DFT results

We ran r2SCAN-D4//PBE0-D3(BJ) on the gas-phase reaction Mo(NtBu)2(StBu)2 + SiH4 → Mo(NtBu)2H(StBu) + SiH3(StBu) (remark: not checked against measurements) and found that its heat of reaction at 298 K (ΔH, negative if exothermic) is 66.9 kJ/mol. When the gas-phase reaction Al(CH3CH(CH2)CH3)2(EtCp) → AlH(CH3CH(CH2)CH3)(EtCp) + CH3C(CH2)CH3 is calculated with r2SCAN+rVV10//PBE0-D3(BJ) (remark: the same calculation in ωB97M-V missed its lab check), the ΔH_rxn at 298 K is 102.5 kJ/mol. When the gas-phase oxidative addition of NH₃ to Ni(CO)₃ to form NiH(NH₂)(CO)₃ is calculated with PBE0-D3(BJ)//ωB97X-D3(BJ) (remark: the same calculation in ωB97M-V missed its lab check on transition metals' reaction enthalpies; a species has a lower, rearranged form), the heat of reaction ΔH at 298 K is 151.0 kJ/mol. We ran PBE0-D3(BJ)//ωB97X-D3(BJ) on the gas-phase protolysis SiCl4 + HN(CH3)2 → SiCl3N(CH3)2 + HCl and found that its heat of reaction ΔH at 298 K is 10.7 kJ/mol.